Calculated properties

## 3C-GaP, Ru_Ga, substituted fraction x = 1/27
r²SCAN+rVV10 results
remark: doubtful: the moment doesn't fit the electron count, so bands are partly filled on this k-mesh
net spin magnetization integrated over the cell: 0.750 Bohr magnetons
maximum atom-resolved spin moment: 0.357 Bohr magnetons

## TiIrGe in P6_3/mmc, hexagonal, Zr_Ti, substituted fraction x = 1/12
HSE06 results
remark: doubtful: it includes the strain energy of another functional's geometry
energy of substitution: -0.08 eV

## BaZnGa in Pnma
PET-MAD-S 1.6 (machine-learned potential) results
remark: without LO-TO splitting
highest Γ-point phonon frequency: 145 cm^-1

## Ti3TaMo8 in Immm, orthorhombic, (001)-oriented surface, thickness t = 14.3 Å
r2SCAN results
surface formation energy: 3.81 J/m2

## GeSi6C in R3m, rhombohedral
GFN1-xTB (tight binding) results
electronic density of states near the Fermi level (within about 0.4 eV): 0.112 states/eV per atom

## CsReCl6 in R-3
r2SCAN results
lattice constant a: 9.442 Å
c: 8.922 Å
mass per unit volume: 3.846 g/cc
⟨dNN⟩: 2.486 Å
shortest interatomic distance d_min: 2.320 Å

## HfTi5Nb2N8 in I4/mmm
TASK results
electronic density of states near the Fermi level (within about 0.4 eV): 0.405 states/eV per atom

## zincblende BeS, Pd_Be, substituted fraction x = 1/27
r²SCAN+rVV10 results
net spin magnetization integrated over the cell: 2 Bohr magnetons
maximum atom-resolved spin moment: 0.777 Bohr magnetons

## Y3AsTe2 in P-3m1, trigonal, V_Te^0, 54-atom cell, μi = μi(pure element)
WC results
remark: doubtful: it includes the strain energy of another functional's geometry
formation energy E_f: 3.88 eV

## HfTaS2Se2 in Cm
HISS results
calculated band gap: 0.00 eV

## TiMoSn in I4/mmm, tetragonal, V_Sn^0, 30-atom cell, μi = μi(pure element)
HSE06 results
remark: doubtful: it includes the strain energy of another functional's geometry
formation energy E_f: 1.65 eV

## Ti5MoRu4 in P4/mmm, tetragonal, (101)-oriented surface, thickness t = 12.0 Å
r2SCAN results
workfunction: 3.67 eV

## SrS3 in Aea2, (100) surface, 6.7 Å film
HSE06 results
electron affinity (EA): 3.06 eV

## Ni4ZnO5 in Immm, orthorhombic, (001)-oriented surface, thickness t = 21.9 Å
HSEsol results
remark: not the ground state
maximum atom-resolved spin moment: 1.752 Bohr magnetons

## KSn2S4 in Cm, monoclinic
PET-MAD-S 1.6 (machine-learned potential) results
mean atomic volume: 29.5 Å^3/atom

## Fe2Pd6Cu in Fmmm, orthorhombic
r2SCAN results
bulk modulus: 177 GPa